Computed values

At the HISS level, a substitutional nitrogen impurity (N_O) in amorphous InGaZnO4 (O site coordinated by one Ga (1.86 Å), one In (2.17 Å) and two Zn (2.18, 2.19 Å) in the pristine host) (remark: a learned potential made the glass; not checked against measurements, and a related check on crystals missed; one site in one model) shows a transition level ε(+1/-1) measured down from the CBM of 0.93 eV and a transition level ε(+1/-1) measured from the VBM of 2.57 eV.